Computed values

(101)-oriented Ti4SiBi2 surface in I4/mcm, 4.4-Å-thick slab / MACE-MPA-0 (machine-learned potential) / E_surf: 1.23 J/m²
Cs2MoOF5, slab cut parallel to the (100) plane, slab thickness ca. 10 Å, Miller indices {110} referred to the underlying cubic lattice / SOGGA / E_vac − E_CBM: 3.37 eV
Ga2Al2AsSb3 in P1 / DFT-r2SCAN / unit-cell parameter a: 4.272 Å / cell length b: 7.389 Å / c: 7.389 Å
chalcopyrite CuAlSe2, palladium on the aluminum site, 1/10 substitution / DFT-PBEsol / substitution energy E_sub: 2.42 eV
CsSnSb in P63mc, tellurium on the antimony site, 1/8 substitution / DFT-r2SCAN (remark: doubtful: the moment doesn't fit the electron count, so bands are partly filled on this k-mesh) / net magnetic moment of the simulation cell (spin only): 0.667 μ_B / max. atomic spin moment ms: 0.081 μ_B
CoAuIn in P3m1 / DFT-PBEsol / enthalpy of formation: 0.13 eV/atom
BiIn3S6 in P21/m, (010) surface, 3.9 Å film / DFT-PBEsol / E_surf: 0.30 J/m²
(100)-oriented PdAgF4 surface in C2/m, 7.1-Å-thick slab / DFT-PBEsol / average DOS within approximately ±0.2 eV of the Fermi level: 0.243 states/eV per atom
Cd2OS in Pnma, copper on the cadmium site (4-fold site), 1/16 substitution / DFT-r2SCAN / unit-cell parameter a: 5.761 Å / cell length b: 3.700 Å / c: 13.84 Å / mean dopant–neighbour distance over the 2 closest atoms: 1.951 Å / ΔV/V (per-atom volumes): -2.638 %
Rb2MoO2S2 in C2/c, vanadium on the molybdenum site, 1/4 substitution / DFT-HSE06 / unit-cell parameter a: 11.91 Å / cell length b: 7.352 Å / c: 10.24 Å / mean dopant–neighbour distance over the 2 closest atoms: 1.638 Å / ΔV/V (per-atom volumes): -0.099 %
Pd4Si, slab cut parallel to the (101) plane, thickness ~9 Å, Au replacing the outermost Pd atoms / DFT-HSE06 / electron work function: 4.80 eV
W4S6TeSe in Pm / r²SCAN+D3(BJ) / enthalpy of formation: -0.80 eV/atom